Computed values

r2SCAN predicts that Cr₂MoC [No. 63] has an average Bader volume per Mo atom of 13.7 Å3, an average Bader volume per Cr atom of 9.5 Å3 and an average Bader volume per C atom of 9.2 Å3.
r2SCAN gives Al₆RhBa [No. 123] a resistivity × MFP, worst axis of 30.6 ×10⁻¹⁶ Ω m².
r2SCAN predicts that IrRh₆Ti [No. 225] has a D(EF) of 0.73 per eV per atom.
r2SCAN gives Zn₂GdLaSb₂O₂ [No. 99] a formation energy of -1.89 eV/atom.